Computed values

AlIr₂Sr₂Si [P4mm, No. 99] / r²SCAN / interband ε2 at 3 eV: 7.5 / interband ε2 at 5 eV: 4.6
Zr3ON [R-3] / r²SCAN / interband ε2 at 0.5 eV: 21 / interband ε2 at 0.75 eV: 25 / interband ε2 at 1 eV: 28 / interband ε2 at 1.25 eV: 29 / interband ε2 at 1.5 eV: 23 / interband ε2 at 2 eV: 16
Zr2GaSi [Amm2] / r²SCAN / interband ε2 at 0.5 eV: 27 / interband ε2 at 0.75 eV: 28 / interband ε2 at 1 eV: 22 / interband ε2 at 1.25 eV: 20 / interband ε2 at 1.5 eV: 19 / interband ε2 at 2 eV: 19
InMgSr [P4/nmm, No. 129] / r²SCAN / interband ε2 at 0.5 eV: 25 / interband ε2 at 0.75 eV: 19 / interband ε2 at 1 eV: 13 / interband ε2 at 1.25 eV: 12 / interband ε2 at 1.5 eV: 21 / interband ε2 at 2 eV: 21
Ga₂Pd₂YSr [P3̄m1, No. 164] / r²SCAN / interband ε2 at 0.5 eV: 50 / interband ε2 at 0.75 eV: 34 / interband ε2 at 1 eV: 21 / interband ε2 at 1.25 eV: 17 / interband ε2 at 1.5 eV: 14 / interband ε2 at 2 eV: 7.5
Mg₃Y₂La [P4/mmm, No. 123] / r²SCAN / interband ε2 at 3 eV: 9.7 / interband ε2 at 5 eV: 5.9
Ag₄Mg₄Ba [I4/m, No. 87] / r²SCAN / interband ε2 at 0.5 eV: 90 / interband ε2 at 0.75 eV: 39 / interband ε2 at 1 eV: 33 / interband ε2 at 1.25 eV: 22 / interband ε2 at 1.5 eV: 13 / interband ε2 at 2 eV: 8.4
Ca2TiRh5Si2 [P4/mbm] / r²SCAN / interband ε2 at 0.5 eV: 57 / interband ε2 at 0.75 eV: 30 / interband ε2 at 1 eV: 22 / interband ε2 at 1.25 eV: 20 / interband ε2 at 1.5 eV: 17 / interband ε2 at 2 eV: 17
Zn₃Sr₅ [P4/mmm, No. 123] / r²SCAN / interband ε2 at 3 eV: 3.7 / interband ε2 at 5 eV: 3.6
ZrPd₂Ge [Cmcm, No. 63] / r²SCAN / interband ε2 at 3 eV: 14 / interband ε2 at 5 eV: 7.5
CaRhIr [Imma] / r²SCAN / interband ε2 at 0.5 eV: 69 / interband ε2 at 0.75 eV: 47 / interband ε2 at 1 eV: 38 / interband ε2 at 1.25 eV: 54 / interband ε2 at 1.5 eV: 61 / interband ε2 at 2 eV: 28
Y3MgAu4 [R-3m] / r²SCAN / interband ε2 at 3 eV: 6.9 / interband ε2 at 5 eV: 5.5
Cu₉LaSr₂ [R3̄m, No. 166] / r²SCAN / interband ε2 at 3 eV: 8.5 / interband ε2 at 5 eV: 5.7
CuIr₄Ca₂Ge₃ [P4̄m2, No. 115] / r²SCAN / interband ε2 at 3 eV: 12 / interband ε2 at 5 eV: 5.8
Ru₂BaSi₂ [Fddd, No. 70] / r²SCAN / interband ε2 at 3 eV: 9.9 / interband ε2 at 5 eV: 6.9
Zr2CP [P63/mmc] / r²SCAN / interband ε2 at 0.5 eV: 11 / interband ε2 at 0.75 eV: 5.6 / interband ε2 at 1 eV: 6.9 / interband ε2 at 1.25 eV: 10 / interband ε2 at 1.5 eV: 13 / interband ε2 at 2 eV: 14